Calculated properties

We ran r2SCAN on TlAlF4 [C2/c] and found that its calculated band gap is 4.9 eV.